Calculated properties

Within mBJ, ZnPb3O4 (Amm2) is found to have a calculated lowest direct band-gap energy E_dir of 1.370 eV. Within r2SCAN, Cs2TlBr3 (Immm) is found to have a calculated lowest direct band-gap energy E_dir of 4.234 eV. C2H8N2 (P2_1/c) (pressure: 1 GPa) was studied in DSH, where its calculated lowest direct band-gap energy E_dir equals 8.141 eV. C2H6N10O2 (P-1) (pressure: 4.5 GPa) was studied in DD-r2SCANH, where its calculated lowest direct band-gap energy E_dir equals 5.859 eV. SrZrSeO6 (P312) (cell parameters taken from SrZrTeO6) was studied in DD-r2SCANH, where its calculated lowest direct band-gap energy E_dir equals 4.744 eV. Within HSE06, Sr2Sb2O7 (Cmcm) is found to have a calculated lowest direct band-gap energy E_dir of 0.407 eV. Within LDA, Ga4AlP3As2 (Imm2) is found to have a calculated lowest direct band-gap energy E_dir of 1.161 eV. Rb4HfTe4 (I-42m) was studied in GW (G0W0@r2SCAN), where its calculated lowest direct band-gap energy E_dir equals 3.954 eV.